{"compound": "MgY₂", "space_group": "P4/mmm", "method": "r2SCAN", "density of states N(E) averaged over approximately E_F ± 0.4 eV [states/eV per atom]": 1.235, "highest Γ-point phonon frequency of the simulation cell [cm^-1]": 227.7}
{"compound": "SrBiPO₆", "space_group": "P312", "system": "on the lattice of BaBiPO6", "method": "DD-RSH-CAM", "computed direct gap E_g,dir [eV]": 4.337}
{"compound": "NaAlSe₂", "space_group": "C2", "system": "-2.4% uniaxial strain along [010]", "method": "r2SCAN", "E(ε) − E(0) [meV/atom]": 1.427, "applied uniaxial stress (σ > 0 for tension) [GPa]": -0.523}
{"compound": "CaAg₂Sn", "space_group": "P4/mmm", "method": "HSE06", "density of states N(E) averaged over approximately E_F ± 0.2 eV [states/eV per atom]": 0.346, "G_H [GPa]": 23.31, "isotropic Young's modulus in the Voigt–Reuss–Hill (VRH) scheme [GPa]": 60.99, "single-crystal elastic constant C11 [GPa]": 83.77, "single-crystal elastic constant C12 [GPa]": 35.39, "single-crystal elastic constant C13 [GPa]": 40.80}
{"compound": "Ra₂Mg₄Se₃S₃", "space_group": "C2", "method": "PBEsol", "bulk modulus B [GPa]": 52}
{"compound": "RbHgScF₆", "space_group": "P312", "system": "+2.4% uniaxial strain along [11-20]", "method": "PBEsol", "min. optical phonon freq. at Γ (imag. as negative) [cm^-1]": 49.57, "average electronic part of the relative permittivity": 2.265, "direction-averaged n(0)": 1.505}
{"compound": "Ta2V2CN", "space_group": "Pm", "method": "BLYP", "cell volume per atom [Å³ per atom]": 13}
{"compound": "B₆As₃PSb₂", "space_group": "P1", "method": "r2SCAN", "cell volume per atom [Å³ per atom]": 15}
{"compound": "Nb4Rh4Ga2BiSb", "space_group": "I-4", "method": "B3LYP", "remark": "without LO-TO splitting", "maximum zone-center phonon frequency (no LO-TO splitting) [cm^-1]": 237}
{"compound": "ordered Mg₀.₅Cd₀.₅S", "space_group": "R3̄m", "method": "RS-DDH", "computed direct gap E_g,dir [eV]": 2.892}
{"compound": "Ba₂AgCuAl₆", "space_group": "R3̄m", "method": "r2SCAN", "calculated density [g/cc]": 4.274, "average distance from each atom to its closest neighbor [Å]": 2.764, "unit-cell edge length a [Å]": 6.713, "lattice constant c [Å]": 18.16, "⟨d⟩ from the Ag site to its 6 NNs [Å]": 2.550}
{"compound": "GaAl₂P₂As", "space_group": "P3m1", "method": "PBEsol", "cell volume per atom [Å³ per atom]": 21}
{"compound": "HfNi4Ga", "space_group": "Cmmm", "method": "HSE06", "remark": "without LO-TO splitting", "maximum zone-center phonon frequency (no LO-TO splitting) [cm^-1]": 374}
{"compound": "Ta₃Au₂", "space_group": "I4/mmm", "method": "HSE06", "density of states N(E) averaged over approximately E_F ± 0.2 eV [states/eV per atom]": 0.457}
{"compound": "rhombohedral perovskite potassium niobate", "system": "+0.5% biaxial strain in the (10-10) plane", "method": "r2SCAN", "E(ε) − E(0) [meV/atom]": 0.248, "average in-plane normal stress (+ tensile, − compressive) [GPa]": 0.839}
{"compound": "Hf3Zr2S6Se4", "space_group": "P3m1", "system": "at 0.5 GPa", "method": "PET-OMat-S+D3(BJ) (machine-learned potential)", "cell volume per atom [Å³ per atom]": 22}
{"compound": "Ti₂NiAl₉", "space_group": "P1̄", "method": "HSE06", "computed bandgap [eV]": 0.0}
{"compound": "cubic Laves phase ZrNi₂", "method": "vdW-DF-cx", "density of states N(E) averaged over approximately E_F ± 0.2 eV [states/eV per atom]": 1.043}
{"compound": "NaBrF₂", "space_group": "P6₃/mmc", "method": "HSE06", "computed bandgap [eV]": 3.3}
{"compound": "HfIrRhSn", "space_group": "I4̄m2", "method": "PBEsol", "bulk modulus B [GPa]": 213}
{"compound": "ZnInNO", "space_group": "Pmc2₁", "method": "HISS+SOC", "computed direct gap E_g,dir [eV]": 1.944}
{"compound": "NiAlH6", "space_group": "R-3", "method": "RPA@PBEsol", "remark": "doubtful: it includes the strain energy of another functional's geometry", "formation enthalpy [eV per atom]": 0.2}
{"compound": "Au₂CdGeSeSTe₂", "space_group": "Cm", "method": "rev-vdW-DF2", "formation enthalpy [eV per atom]": -0.1}
{"compound": "Al₄P₂AsSb", "space_group": "Amm2", "system": "+1.5% biaxial strain in the (001) plane", "method": "PET-OMAD-S (machine-learned potential)", "cell volume per atom [Å³ per atom]": 23}
{"compound": "AgC4N3", "space_group": "Ima2", "method": "HSE06+BSE", "lowest direct exciton binding energy [eV]": 2.001, "E_opt (first bright exciton) [eV]": 4.078, "589 nm refractive index with excitonic contributions included": 2.006}
{"compound": "gallium oxide", "space_group": "R3m", "method": "B1WC", "computed direct gap E_g,dir [eV]": 3.421, "lab value": "Ga2O3 (β, C2/m): smallest direct gap 4.9 eV (ARPES)"}
{"compound": "YRu₂GeSi", "space_group": "I4mm", "system": "+3% biaxial strain in the (001) plane", "method": "PET-OMat-S (machine-learned potential)", "remark": "without LO-TO splitting", "maximum zone-center phonon frequency (no LO-TO splitting) [cm^-1]": 363}
{"compound": "BeZn₃SeTe₂S", "space_group": "Pmm2", "method": "r2SCAN", "calculated density [g/cc]": 5.105, "average distance from each atom to its closest neighbor [Å]": 2.373, "unit-cell edge length a [Å]": 4.029, "lattice constant b [Å]": 8.093, "lattice constant c [Å]": 5.699, "mean bond length at the Te site for 4-fold coordination [Å]": 2.557}
{"compound": "Zr₂RuPd", "space_group": "Fm3̄m", "method": "PET-OMAD-S (machine-learned potential)", "cell volume per atom [Å³ per atom]": 17}
{"compound": "NbPt", "space_group": "P4/mmm", "method": "PBEsol", "cell volume per atom [Å³ per atom]": 16}
{"compound": "WVSi₂", "space_group": "P6̄m2", "method": "BEEF-vdW", "remark": "without LO-TO splitting", "maximum zone-center phonon frequency (no LO-TO splitting) [cm^-1]": 435}
{"compound": "magnesium germanium phosphide", "space_group": "P4̄m2", "system": "-1% uniaxial strain along [100]", "method": "HSE03", "computed bandgap [eV]": 0.8, "lab value": "unstrained MgGeP2 (sphalerite, F-43m): band gap 2.0 eV"}